compound  symmetry  system  functional  electronic DOS in a window of about ±0.2 eV centered on the Fermi energy [states/eV per atom]
Y2IrSi2  P4/mbm  (100) surface, 9.7 Å film  r2SCAN meta-GGA  0.621